Computed values

Within TASK, C₂H₇N₃O₂ in P1̄, no. 2 (remark: doubtful) is found to have a harmonic mean of the directional hole effective masses of 3.961 m_0. chloranil (C₆Cl₄O₂) was studied in r²SCAN+D3(BJ) (remark: doubtful), where its harmonic mean of the directional hole effective masses equals 2.663 m_0.